| compound | functional | remark | Cahill-Pohl minimum thermal conductivity at 300 K [W/(m K)] | Cahill-Pohl minimum thermal conductivity at high temperature [W/(m K)] | longitudinal speed of sound [km/s] | transverse speed of sound [km/s] |
|---|---|---|---|---|---|---|
| melt-quenched amorphous Ta$_{16.5}$Ti$_{11}$Hf$_{3.1}$O$_{69.4}$ | r2SCAN+rVV10 | a learned potential made the glass | 0.84 | 0.92 | 4.37 | 2.33 |